intermetallic Li2Rh (P6/mmm, #191) / DFT (r2SCAN) / calculated E_gap 0.00 eV
Y4AsSe3 (P4/mmm, #123) / DFT (r2SCAN) / calculated E_gap 0.00 eV
Mn3HF5 (Cmmm, #65) / r2SCAN+U / calculated E_gap 2.99 eV
Ca2HgAsP (Cmc21) / hybrid DFT (HSE06) / calculated E_gap 1.03 eV
LaAl3SiC4 (Cm, #8) / HSEsol / calculated E_gap 0.90 eV
cobalt aluminum rhodium sulfide Co2AlRh3S8 (R3m, #160) / hybrid DFT (HSE06) / calculated E_gap 0.70 eV
BiAu2SbTe2 (Cc) / r2SCAN+rVV10 / calculated E_gap 0.19 eV
τ-Ti2Co21B6 / DFT (r2SCAN) / calculated E_gap 0.00 eV
RbB2AsO6 (I-42d) / hybrid DFT (HSE06) / calculated E_gap 5.99 eV
PbSbPS (R3m, #160) / DFT (r2SCAN) / calculated E_gap 0.00 eV
Zr5NbN6 (C2/m) / DFT (r2SCAN) / calculated E_gap 0.00 eV
GaGe2AsH2Cl2 (P3m1, #156) / hybrid DFT (HSE06) / calculated E_gap 1.64 eV
Ti2Nb3Co4CuSi5 (I-4m2) / hybrid DFT (HSE06) / calculated E_gap 1.01 eV
lanthanum tungsten oxide La2W3O12 (Pbcn, #60) / r2SCAN0 / calculated E_gap 7.44 eV
infinite-layer CaCuO2 / r2SCAN+U / calculated E_gap 0.85 eV; vs experimental value: band gap = 1.5 eV
Ge6W8Mo3As6Te5Se2S15 (P3) / r2SCAN+rVV10 / calculated E_gap 0.48 eV
molybdenum iron silicide MoFeSi (F-43m, #216) / hybrid DFT (HSE06) / calculated E_gap 0.31 eV
Cs4Hg3ZnIn4Te12 (C2/c, #15) / hybrid DFT (HSE06) / calculated E_gap 1.82 eV
LaGaTeO6 (P312) / hybrid DFT (HSE06) / calculated E_gap 5.16 eV
InSbS4 (P2/m, #10) / hybrid DFT (HSE06) / calculated E_gap 1.12 eV
cubic HfW2O8 / r2SCANh / calculated E_gap 5.29 eV
HgGeO3 (R-3) / HSE06+D3 / calculated E_gap 1.73 eV
AlSiS (R-3m, #166) / hybrid DFT (HSE06) / calculated E_gap 1.49 eV
cesium indium telluride CsInTe2 (I4/mcm, #140) / DD-r2SCANH with spin-orbit coupling / calculated E_gap 2.04 eV; vs experimental value: band gap = 2.16 eV
ZnGa4ON4 (Cmc2_1, #36) / G0W0 with spin-orbit coupling / calculated E_gap 3.11 eV
strontium cobalt rhodium oxide SrCoRhO4 (Pnma, #62) / hybrid DFT (HSE06) / calculated E_gap 2.62 eV
TlSbO2 (C2/c, #15) / hybrid DFT (HSE06) / calculated E_gap 1.79 eV
Cs2BiTe2I (P-3m1, #164) / hybrid DFT (HSE06) / calculated E_gap 1.53 eV
TlHg3Cd3GeAs3S12 (R3, #146) / hybrid DFT (HSE06) / calculated E_gap 2.82 eV
In18O19 (Imm2) / r2SCANh / calculated E_gap 1.86 eV
calcium antimonide Ca3Sb2 (P312, #149) / hybrid DFT (HSE06) / calculated E_gap 0.36 eV
magnesium tin arsenide Mg2SnAs2 (P-3m1, #164) / HSE06 with spin-orbit coupling / calculated E_gap 0.33 eV